Relaxed structures from a DFT study of Co(CO)4 adsorbed on Si-terminated CoSi2(111) precovered with 5.4 I per nm²

They can include metastable forms and reference structures, such as a clean host or a free molecule. Learned potentials proposed many of the starting structures, and made any amorphous part.

A slab (C4Co37I6O4Si72), relaxed in rev-vdW-DF2 with the first 54 atoms held:
123
Lattice="11.3475 0 0 -5.6737 9.8272 0 0 0 32.5" pbc="T T F"
Si 0 2.184 6
Si 3.783 2.184 6
Si 7.565 2.184 6
Si -1.891 5.46 6
Si 1.891 5.46 6
Si 5.674 5.46 6
Si -3.782 8.735 6
Si 0 8.735 6
Si 3.783 8.735 6
Co 1.891 1.092 6.772
Co 5.674 1.092 6.772
Co 9.456 1.092 6.772
Co 0 4.368 6.772
Co 3.783 4.368 6.772
Co 7.565 4.368 6.772
Co -1.891 7.643 6.772
Co 1.891 7.643 6.772
Co 5.674 7.643 6.772
Si 0 0 7.544
Si 3.783 0 7.544
Si 7.565 0 7.544
Si -1.891 3.276 7.544
Si 1.891 3.276 7.544
Si 5.674 3.276 7.544
Si -3.783 6.552 7.544
Si 0 6.552 7.544
Si 3.783 6.552 7.544
Si 1.891 1.092 9.088
Si 5.674 1.092 9.088
Si 9.456 1.092 9.088
Si 0 4.368 9.088
Si 3.783 4.368 9.088
Si 7.565 4.368 9.088
Si -1.891 7.643 9.088
Si 1.891 7.643 9.088
Si 5.674 7.643 9.088
Co 0 0 9.861
Co 3.783 0 9.861
Co 7.565 0 9.861
Co -1.891 3.276 9.861
Co 1.891 3.276 9.861
Co 5.674 3.276 9.861
Co -3.783 6.552 9.861
Co 0 6.552 9.861
Co 3.783 6.552 9.861
Si 0 2.184 10.633
Si 3.783 2.184 10.633
Si 7.565 2.184 10.633
Si -1.891 5.46 10.633
Si 1.891 5.46 10.633
Si 5.674 5.46 10.633
Si -3.782 8.735 10.633
Si 0 8.735 10.633
Si 3.783 8.735 10.633
Si -1.895 3.307 12.167
Si 1.878 3.295 12.163
Si 5.684 3.3 12.163
Si 0.007 6.533 12.179
Si 7.549 6.531 12.179
Si 3.785 6.558 12.178
Si -1.895 9.816 12.166
Si 1.892 9.823 12.179
Si 5.67 9.815 12.179
Co -0.021 2.199 12.928
Co 3.781 2.204 12.894
Co 7.581 2.208 12.941
Co -0.004 8.713 12.946
Co -1.898 5.465 13.006
Co 1.911 5.456 13.011
Co 5.657 5.458 13.025
Co -3.783 8.71 12.952
Co 3.781 8.735 12.983
Si 1.891 1.1 13.611
Si 5.668 1.1 13.606
Si 9.448 1.1 13.708
Si 0.001 4.377 13.723
Si 3.782 4.359 13.741
Si 7.552 4.377 13.749
Si -1.893 7.649 13.737
Si 1.887 7.645 13.733
Si 5.668 7.644 13.745
Si -0.025 2.212 15.184
Si 3.783 2.23 15.155
Si 7.551 2.223 15.207
Si -3.774 8.763 15.218
Si -0.032 8.761 15.213
Si 1.91 5.44 15.297
Si 5.632 5.425 15.324
Si -1.912 5.5 15.279
Si 3.771 8.781 15.257
Co 1.884 1.11 15.88
Co 5.66 1.108 15.869
Co 9.446 1.091 16.066
Co -0.006 4.348 16.089
Co 7.522 4.334 16.146
Co 1.869 7.644 16.077
Co 5.665 7.647 16.095
Co -1.9 7.668 16.152
Co 3.765 4.309 16.305
Si 7.484 0.075 16.536
Si 9.442 3.283 16.542
Si 0.06 0.075 16.551
Si 3.773 0.143 16.586
Si 1.858 3.15 16.607
Si -0.007 6.557 16.569
Si 3.763 6.592 16.632
Si 7.551 6.564 16.567
Si 5.653 3.121 16.744
C 3.757 4.901 18.032
O 3.721 6.127 18.395
I 9.493 1.842 18.665
I 0.194 5.051 18.715
I 7.534 5.107 18.722
I -1.894 8.492 18.717
I 1.822 8.483 18.658
I 5.732 8.478 18.69
Co 4.117 3.305 18.859
C 5.344 2.075 19.284
C 2.607 2.411 19.326
O 6.124 1.402 19.808
O 1.789 1.843 19.911
C 4.443 4.252 20.299
O 4.601 4.885 21.248

A slab (C4Co37I6O4Si72), relaxed in rev-vdW-DF2 with the first 54 atoms held:
123
Lattice="11.3475 0 0 -5.6737 9.8272 0 0 0 32.5" pbc="T T F"
Si 0 2.184 6
Si 3.783 2.184 6
Si 7.565 2.184 6
Si -1.891 5.46 6
Si 1.891 5.46 6
Si 5.674 5.46 6
Si -3.782 8.735 6
Si 0 8.735 6
Si 3.783 8.735 6
Co 1.891 1.092 6.772
Co 5.674 1.092 6.772
Co 9.456 1.092 6.772
Co 0 4.368 6.772
Co 3.783 4.368 6.772
Co 7.565 4.368 6.772
Co -1.891 7.643 6.772
Co 1.891 7.643 6.772
Co 5.674 7.643 6.772
Si 0 0 7.544
Si 3.783 0 7.544
Si 7.565 0 7.544
Si -1.891 3.276 7.544
Si 1.891 3.276 7.544
Si 5.674 3.276 7.544
Si -3.783 6.552 7.544
Si 0 6.552 7.544
Si 3.783 6.552 7.544
Si 1.891 1.092 9.088
Si 5.674 1.092 9.088
Si 9.456 1.092 9.088
Si 0 4.368 9.088
Si 3.783 4.368 9.088
Si 7.565 4.368 9.088
Si -1.891 7.643 9.088
Si 1.891 7.643 9.088
Si 5.674 7.643 9.088
Co 0 0 9.861
Co 3.783 0 9.861
Co 7.565 0 9.861
Co -1.891 3.276 9.861
Co 1.891 3.276 9.861
Co 5.674 3.276 9.861
Co -3.783 6.552 9.861
Co 0 6.552 9.861
Co 3.783 6.552 9.861
Si 0 2.184 10.633
Si 3.783 2.184 10.633
Si 7.565 2.184 10.633
Si -1.891 5.46 10.633
Si 1.891 5.46 10.633
Si 5.674 5.46 10.633
Si -3.782 8.735 10.633
Si 0 8.735 10.633
Si 3.783 8.735 10.633
Si 3.798 0.018 12.181
Si 7.575 0.021 12.177
Si 1.905 3.261 12.175
Si 5.677 3.284 12.188
Si 9.449 3.264 12.174
Si 0.008 6.553 12.163
Si 3.792 6.551 12.177
Si 7.546 6.556 12.172
Si 5.66 9.821 12.167
Co 0 2.165 12.934
Co 1.912 5.437 12.931
Co -1.914 5.453 12.916
Co -3.79 8.752 12.935
Co 0.025 8.753 12.947
Co 3.795 2.195 13.002
Co 7.564 2.195 12.998
Co 5.672 5.466 13.006
Co 3.78 8.737 12.968
Si -0.007 4.374 13.631
Si -1.883 7.646 13.627
Si 1.894 1.108 13.714
Si 9.45 1.088 13.717
Si 1.89 7.619 13.678
Si 5.677 7.657 13.72
Si 5.676 1.089 13.754
Si 3.785 4.374 13.769
Si 7.564 4.376 13.75
Si -0.038 2.211 15.187
Si 1.84 5.441 15.207
Si -1.901 5.503 15.187
Si 0.04 8.69 15.231
Si 3.728 8.707 15.236
Si -3.755 8.776 15.188
Si 3.774 2.202 15.291
Si 7.57 2.219 15.28
Si 5.69 5.506 15.288
Co -0.043 4.397 15.916
Co -1.869 7.666 15.906
Co 1.862 1.15 16.094
Co 5.671 1.055 16.108
Co 9.442 1.057 16.086
Co 7.578 4.386 16.134
Co 1.844 7.543 16.079
Co 5.714 7.696 16.096
Co 3.799 4.407 16.155
Si 0.004 0.029 16.461
Si -1.828 3.321 16.598
Si 1.771 3.34 16.608
Si 5.688 3.29 16.598
Si 3.764 6.591 16.584
Si -3.689 6.651 16.603
Si -1.898 9.749 16.588
Si 1.895 9.773 16.626
Si -0.137 6.493 16.892
C 1.462 7.858 17.905
O 1.771 9.096 18.261
I 2.102 0.514 18.659
I 9.704 1.671 18.666
I 5.789 1.778 18.711
I 3.093 4.247 18.696
I 7.793 5.137 18.728
I 4.967 7.642 18.673
Co 0.52 6.791 19.149
C 0.022 5.173 19.723
C -0.817 7.783 19.769
O -0.271 4.174 20.226
C 1.745 7.091 20.396
O -1.646 8.341 20.35
O 2.522 7.319 21.219

A slab (C4Co37I6O4Si72), relaxed in rev-vdW-DF2 with the first 54 atoms held:
123
Lattice="11.3475 0 0 -5.6737 9.8272 0 0 0 32.5" pbc="T T F"
Si 0 2.184 6
Si 3.783 2.184 6
Si 7.565 2.184 6
Si -1.891 5.46 6
Si 1.891 5.46 6
Si 5.674 5.46 6
Si -3.782 8.735 6
Si 0 8.735 6
Si 3.783 8.735 6
Co 1.891 1.092 6.772
Co 5.674 1.092 6.772
Co 9.456 1.092 6.772
Co 0 4.368 6.772
Co 3.783 4.368 6.772
Co 7.565 4.368 6.772
Co -1.891 7.643 6.772
Co 1.891 7.643 6.772
Co 5.674 7.643 6.772
Si 0 0 7.544
Si 3.783 0 7.544
Si 7.565 0 7.544
Si -1.891 3.276 7.544
Si 1.891 3.276 7.544
Si 5.674 3.276 7.544
Si -3.783 6.552 7.544
Si 0 6.552 7.544
Si 3.783 6.552 7.544
Si 1.891 1.092 9.088
Si 5.674 1.092 9.088
Si 9.456 1.092 9.088
Si 0 4.368 9.088
Si 3.783 4.368 9.088
Si 7.565 4.368 9.088
Si -1.891 7.643 9.088
Si 1.891 7.643 9.088
Si 5.674 7.643 9.088
Co 0 0 9.861
Co 3.783 0 9.861
Co 7.565 0 9.861
Co -1.891 3.276 9.861
Co 1.891 3.276 9.861
Co 5.674 3.276 9.861
Co -3.783 6.552 9.861
Co 0 6.552 9.861
Co 3.783 6.552 9.861
Si 0 2.184 10.633
Si 3.783 2.184 10.633
Si 7.565 2.184 10.633
Si -1.891 5.46 10.633
Si 1.891 5.46 10.633
Si 5.674 5.46 10.633
Si -3.782 8.735 10.633
Si 0 8.735 10.633
Si 3.783 8.735 10.633
Si 1.898 3.271 12.165
Si 5.685 3.281 12.176
Si 9.444 3.274 12.174
Si 0.006 6.557 12.181
Si 3.796 6.569 12.179
Si 7.555 6.552 12.169
Si -1.881 9.814 12.175
Si 1.894 9.826 12.184
Si 5.674 9.816 12.174
Co -0.015 2.175 12.931
Co 3.803 2.168 12.93
Co -1.907 5.467 12.94
Co 1.91 5.469 12.936
Co -3.778 8.722 12.948
Co 7.564 2.181 12.99
Co 5.679 5.471 12.973
Co 0.008 8.731 12.984
Co 3.786 8.746 12.988
Si 0.006 4.373 13.64
Si 1.894 1.097 13.652
Si 5.672 1.087 13.744
Si 9.455 1.098 13.745
Si 3.785 4.352 13.671
Si 7.559 4.369 13.719
Si -1.892 7.649 13.72
Si 1.9 7.637 13.734
Si 5.676 7.65 13.726
Si -0.003 2.219 15.202
Si 3.755 2.204 15.21
Si 1.908 5.41 15.224
Si -1.912 5.486 15.202
Si 5.638 5.474 15.245
Si -3.787 8.779 15.212
Si 7.567 2.206 15.266
Si -0.012 8.732 15.263
Si 3.795 8.766 15.268
Co 1.884 1.143 15.947
Co -0.009 4.386 15.926
Co 5.664 1.06 16.101
Co 9.45 1.095 16.122
Co 3.742 4.308 16.056
Co 7.546 4.349 16.083
Co -1.911 7.638 16.101
Co 1.902 7.594 16.07
Co 5.682 7.649 16.092
Si -0.009 6.473 16.544
Si 7.555 6.55 16.54
Si 0.068 0.075 16.599
Si 3.699 0.059 16.611
Si -1.834 3.342 16.582
Si 5.63 3.285 16.559
Si 3.803 6.515 16.614
Si 1.889 9.807 16.578
Si 1.769 3.252 16.884
C 3.356 4.607 17.897
O 3.711 5.841 18.245
I 5.636 1.795 18.68
I 9.652 1.87 18.713
I 7.529 5.06 18.676
I -1.88 8.277 18.688
I 1.868 8.306 18.701
I 5.69 8.343 18.668
Co 2.342 3.6 19.128
C 0.908 4.56 19.544
C 2.005 1.937 19.688
O -0.01 5.178 19.879
O 1.805 0.902 20.163
C 3.487 4.045 20.411
O 4.254 4.362 21.212

A slab (C4Co37I6O4Si72), relaxed in rev-vdW-DF2 with the first 54 atoms held:
123
Lattice="11.3475 0 0 -5.6737 9.8272 0 0 0 32.5" pbc="T T F"
Si 0 2.184 6
Si 3.783 2.184 6
Si 7.565 2.184 6
Si -1.891 5.46 6
Si 1.891 5.46 6
Si 5.674 5.46 6
Si -3.782 8.735 6
Si 0 8.735 6
Si 3.783 8.735 6
Co 1.891 1.092 6.772
Co 5.674 1.092 6.772
Co 9.456 1.092 6.772
Co 0 4.368 6.772
Co 3.783 4.368 6.772
Co 7.565 4.368 6.772
Co -1.891 7.643 6.772
Co 1.891 7.643 6.772
Co 5.674 7.643 6.772
Si 0 0 7.544
Si 3.783 0 7.544
Si 7.565 0 7.544
Si -1.891 3.276 7.544
Si 1.891 3.276 7.544
Si 5.674 3.276 7.544
Si -3.783 6.552 7.544
Si 0 6.552 7.544
Si 3.783 6.552 7.544
Si 1.891 1.092 9.088
Si 5.674 1.092 9.088
Si 9.456 1.092 9.088
Si 0 4.368 9.088
Si 3.783 4.368 9.088
Si 7.565 4.368 9.088
Si -1.891 7.643 9.088
Si 1.891 7.643 9.088
Si 5.674 7.643 9.088
Co 0 0 9.861
Co 3.783 0 9.861
Co 7.565 0 9.861
Co -1.891 3.276 9.861
Co 1.891 3.276 9.861
Co 5.674 3.276 9.861
Co -3.783 6.552 9.861
Co 0 6.552 9.861
Co 3.783 6.552 9.861
Si 0 2.184 10.633
Si 3.783 2.184 10.633
Si 7.565 2.184 10.633
Si -1.891 5.46 10.633
Si 1.891 5.46 10.633
Si 5.674 5.46 10.633
Si -3.782 8.735 10.633
Si 0 8.735 10.633
Si 3.783 8.735 10.633
Si 3.8 0.001 12.18
Si 11.341 0.004 12.174
Si -1.887 3.28 12.178
Si 1.9 3.29 12.179
Si 5.688 3.268 12.167
Si -3.774 6.537 12.18
Si 3.775 6.537 12.179
Si 0.001 6.551 12.184
Si 1.89 9.822 12.178
Co 0.009 2.202 12.94
Co 3.803 2.193 12.94
Co 5.676 5.438 12.94
Co -3.773 8.73 12.913
Co 3.771 8.719 12.94
Co 7.57 2.181 12.953
Co -1.887 5.455 12.981
Co 1.884 5.464 12.992
Co 0.007 8.734 12.981
Si 1.896 1.089 13.655
Si 5.682 1.096 13.72
Si 9.469 1.085 13.682
Si 3.777 4.371 13.713
Si 7.565 4.359 13.72
Si -1.897 7.647 13.72
Si 5.678 7.641 13.655
Si -0.004 4.367 13.756
Si 1.89 7.647 13.756
Si 0.006 2.156 15.226
Si 3.781 2.195 15.201
Si 7.603 2.162 15.224
Si 5.664 5.455 15.201
Si 3.809 8.745 15.227
Si -3.846 8.772 15.202
Si -1.911 5.446 15.261
Si 1.887 5.462 15.275
Si 0.002 8.759 15.261
Co 1.878 1.093 15.958
Co 9.506 1.064 15.996
Co 5.667 7.655 15.958
Co 5.658 1.123 16.09
Co -0.04 4.39 16.129
Co 3.735 4.395 16.079
Co 7.53 4.366 16.09
Co -1.95 7.677 16.051
Co 1.852 7.667 16.13
Si 3.702 0.053 16.529
Si 5.644 3.293 16.531
Si 7.479 6.595 16.529
Si 7.646 0.05 16.63
Si 1.872 3.204 16.588
Si 9.454 3.182 16.63
Si -0.05 6.581 16.575
Si 3.836 6.605 16.588
Si -5.636 9.805 16.962
I 4.322 4.056 18.646
I 6.169 0.786 18.671
I 0.516 3.926 18.718
I 8.078 4.094 18.671
I -1.5 7.419 18.697
I 2.533 7.418 18.718
C 1.912 0.635 19.48
C 6.079 7.854 19.48
C 10.16 0.687 19.605
Co -5.328 9.627 19.594
O 2.938 1.137 19.658
O 6.157 6.714 19.658
O 9.185 1.251 19.865
C -5.277 9.597 21.365
O -5.251 9.581 22.516

A slab (C4Co37I6O4Si72), relaxed in rev-vdW-DF2 with the first 54 atoms held:
123
Lattice="11.3475 0 0 -5.6737 9.8272 0 0 0 32.5" pbc="T T F"
Si 0 2.184 6
Si 3.783 2.184 6
Si 7.565 2.184 6
Si -1.891 5.46 6
Si 1.891 5.46 6
Si 5.674 5.46 6
Si -3.782 8.735 6
Si 0 8.735 6
Si 3.783 8.735 6
Co 1.891 1.092 6.772
Co 5.674 1.092 6.772
Co 9.456 1.092 6.772
Co 0 4.368 6.772
Co 3.783 4.368 6.772
Co 7.565 4.368 6.772
Co -1.891 7.643 6.772
Co 1.891 7.643 6.772
Co 5.674 7.643 6.772
Si 0 0 7.544
Si 3.783 0 7.544
Si 7.565 0 7.544
Si -1.891 3.276 7.544
Si 1.891 3.276 7.544
Si 5.674 3.276 7.544
Si -3.783 6.552 7.544
Si 0 6.552 7.544
Si 3.783 6.552 7.544
Si 1.891 1.092 9.088
Si 5.674 1.092 9.088
Si 9.456 1.092 9.088
Si 0 4.368 9.088
Si 3.783 4.368 9.088
Si 7.565 4.368 9.088
Si -1.891 7.643 9.088
Si 1.891 7.643 9.088
Si 5.674 7.643 9.088
Co 0 0 9.861
Co 3.783 0 9.861
Co 7.565 0 9.861
Co -1.891 3.276 9.861
Co 1.891 3.276 9.861
Co 5.674 3.276 9.861
Co -3.783 6.552 9.861
Co 0 6.552 9.861
Co 3.783 6.552 9.861
Si 0 2.184 10.633
Si 3.783 2.184 10.633
Si 7.565 2.184 10.633
Si -1.891 5.46 10.633
Si 1.891 5.46 10.633
Si 5.674 5.46 10.633
Si -3.782 8.735 10.633
Si 0 8.735 10.633
Si 3.783 8.735 10.633
Si 0.003 0.005 12.188
Si 3.794 0.008 12.185
Si -1.867 3.287 12.18
Si 1.895 3.29 12.182
Si 5.666 3.268 12.17
Si 0.026 6.538 12.178
Si 3.772 6.542 12.177
Si -3.779 6.557 12.184
Si 1.889 9.81 12.172
Co 7.579 2.176 12.896
Co 5.66 5.447 12.926
Co -1.866 5.473 12.948
Co 3.772 8.724 12.943
Co 0.015 2.193 12.972
Co 3.775 2.196 12.971
Co 1.902 5.458 13.019
Co 0.008 8.711 12.952
Co -3.77 8.75 12.951
Si 7.571 4.365 13.64
Si 1.894 1.103 13.746
Si 5.681 1.089 13.659
Si 9.462 1.087 13.683
Si 5.676 7.639 13.674
Si -1.894 7.652 13.724
Si -0.001 4.373 13.756
Si 3.787 4.369 13.759
Si 1.89 7.644 13.753
Si 7.581 2.181 15.154
Si 5.67 5.433 15.199
Si -1.915 5.494 15.228
Si 0.001 8.735 15.229
Si 3.749 8.733 15.222
Si -3.79 8.76 15.238
Si -0.017 2.199 15.263
Si 3.809 2.207 15.257
Si 1.928 5.472 15.306
Co 7.563 4.375 15.927
Co 5.678 1.097 15.958
Co 9.457 1.085 16.009
Co 5.674 7.646 15.975
Co 1.868 1.131 16.108
Co -0.058 4.401 16.127
Co -1.946 7.692 16.081
Co 3.796 4.385 16.173
Co 1.858 7.671 16.161
Si 3.833 0.058 16.615
Si 7.524 0.094 16.618
Si 1.881 3.302 16.589
Si 9.346 3.275 16.617
Si 7.48 6.507 16.605
Si -0.047 6.584 16.58
Si 3.855 6.606 16.649
Si 5.62 9.78 16.598
Si 5.795 3.222 16.655
I 2.266 0.648 18.713
I 0.554 4.029 18.718
I -1.461 7.253 18.689
I 4.55 4.085 18.757
I 2.538 7.528 18.758
I 8.836 1.611 18.929
O 5.654 0.469 20.763
O 7.905 4.96 20.761
C 6.558 1.119 21.073
C 7.925 3.845 21.065
Co 7.923 2.143 21.617
C 9.499 1.384 22.003
O 10.507 0.909 22.305
C 7.38 2.417 23.28
O 7.023 2.596 24.36

A slab (Co36I6Si72), relaxed in rev-vdW-DF2 with the first 54 atoms held:
114
Lattice="11.3475 0 0 -5.6737 9.8272 0 0 0 32.5" pbc="T T F"
Si 0 2.184 6
Si 3.783 2.184 6
Si 7.565 2.184 6
Si -1.891 5.46 6
Si 1.891 5.46 6
Si 5.674 5.46 6
Si -3.782 8.735 6
Si 0 8.735 6
Si 3.783 8.735 6
Co 1.891 1.092 6.772
Co 5.674 1.092 6.772
Co 9.456 1.092 6.772
Co 0 4.368 6.772
Co 3.783 4.368 6.772
Co 7.565 4.368 6.772
Co -1.891 7.643 6.772
Co 1.891 7.643 6.772
Co 5.674 7.643 6.772
Si 0 0 7.544
Si 3.783 0 7.544
Si 7.565 0 7.544
Si -1.891 3.276 7.544
Si 1.891 3.276 7.544
Si 5.674 3.276 7.544
Si -3.783 6.552 7.544
Si 0 6.552 7.544
Si 3.783 6.552 7.544
Si 1.891 1.092 9.088
Si 5.674 1.092 9.088
Si 9.456 1.092 9.088
Si 0 4.368 9.088
Si 3.783 4.368 9.088
Si 7.565 4.368 9.088
Si -1.891 7.643 9.088
Si 1.891 7.643 9.088
Si 5.674 7.643 9.088
Co 0 0 9.861
Co 3.783 0 9.861
Co 7.565 0 9.861
Co -1.891 3.276 9.861
Co 1.891 3.276 9.861
Co 5.674 3.276 9.861
Co -3.783 6.552 9.861
Co 0 6.552 9.861
Co 3.783 6.552 9.861
Si 0 2.184 10.633
Si 3.783 2.184 10.633
Si 7.565 2.184 10.633
Si -1.891 5.46 10.633
Si 1.891 5.46 10.633
Si 5.674 5.46 10.633
Si -3.782 8.735 10.633
Si 0 8.735 10.633
Si 3.783 8.735 10.633
Si -1.89 3.296 12.174
Si 1.877 3.285 12.172
Si 5.689 3.287 12.173
Si -3.773 6.554 12.172
Si -0.007 6.553 12.172
Si 3.784 6.559 12.183
Si -1.891 9.812 12.172
Si 1.893 9.816 12.184
Si 5.672 9.816 12.184
Co -0.015 2.188 12.947
Co 3.784 2.188 12.886
Co 7.582 2.189 12.945
Co -1.89 5.474 12.997
Co 1.882 5.469 12.954
Co 5.686 5.471 12.953
Co -3.777 8.72 12.97
Co -0.005 8.72 12.969
Co 3.783 8.73 12.989
Si 1.894 1.098 13.657
Si 5.671 1.098 13.657
Si 9.454 1.09 13.729
Si -0.002 4.37 13.714
Si 3.783 4.374 13.67
Si 7.564 4.369 13.714
Si 1.884 7.645 13.743
Si 5.678 7.646 13.745
Si -1.892 7.651 13.759
Si 3.771 2.208 15.135
Si 0.002 2.206 15.217
Si 7.541 2.206 15.215
Si 1.873 5.444 15.229
Si 5.671 5.445 15.228
Si -3.765 8.776 15.245
Si -0.039 8.776 15.246
Si -1.903 5.501 15.272
Si 3.773 8.737 15.272
Co 1.889 1.123 15.961
Co 5.653 1.123 15.961
Co 3.772 4.373 15.999
Co 9.444 1.057 16.088
Co -0.013 4.343 16.077
Co 7.554 4.342 16.077
Co 1.869 7.627 16.111
Co 5.672 7.628 16.117
Co -1.903 7.665 16.193
Si 9.444 3.265 16.522
Si 0.06 0.058 16.594
Si 7.482 0.056 16.594
Si 1.957 3.231 16.628
Si 5.585 3.23 16.627
Si -0.01 6.54 16.576
Si 3.77 6.475 16.576
Si 7.551 6.539 16.578
Si 3.772 0.156 16.673
I 9.446 1.795 18.669
I 0.203 4.939 18.695
I 7.335 4.936 18.697
I 1.885 8.314 18.707
I 5.658 8.319 18.711
I -1.903 8.414 18.77
